Computed values

Within r²SCAN+rVV10, K2In2BiSb (space group C2/m) is found to have a shear modulus G of 14 GPa and an E-modulus of 36 GPa. Within r²SCAN+rVV10, a (1 0 5)-oriented surface of tetragonal CsZnInAs<sub>2</sub> (space group #119) (remark: may be polar) is found to have a specific surface energy of 0.48 J m-2. tetragonal MgSb<sub>2</sub>O<sub>6</sub> (space group #136) was studied in DFT (r2SCAN), where its compression modulus equals 187 GPa. Within r²SCAN+U, orthorhombic Ca<sub>2</sub>WO<sub>5</sub> (space group #33) is found to have a shear modulus G of 48 GPa and an E-modulus of 126 GPa. Within DFT (r2SCAN), orthorhombic HfW<sub>2</sub>N<sub>4</sub> (space group #57) is found to have a crystal density of 12.71 g/cm3 and an E<sub>coh</sub> of 7.07 eV/atom. Within a thermal average over PBEsol's bands (fitted to HSE06's), rhombohedral HfSnO<sub>3</sub> (space group #148) (carriers: holes) is found to have a hole conductivity effective mass (HSE06 bands) of 0.567 m_e. Within DFT (r2SCAN), the (100) surface of PbBrCl (space group Pnma) is found to have a specific surface energy of 0.25 J m-2. orthorhombic LiInGaAsS<sub>2</sub> (space group #44) was studied in HSE06 with spin-orbit coupling where it matters, at 300 K, where its density of states effective mass of holes calculated with the HSE06 hybrid functional equals 2.02 m_e. Within DFT (r2SCAN), orthorhombic Pd<sub>5</sub>Te<sub>4</sub> (space group #25) is found to have a magnetization M of 0.00 μB per atom. Within DFT (r2SCAN), MgSc3N3 (space group I-43m) is found to have a mean atomic volume of 13.0 Å³/atom. tetragonal Sn<sub>2</sub>Ge (space group #96) was studied in DFT (r2SCAN), where its mean atomic volume equals 27.7 Å³/atom. Within DFT (r2SCAN), tetragonal Co<sub>2</sub>OsGe<sub>4</sub> (space group #98) is found to have a magnetization M of 0.00 μB per atom.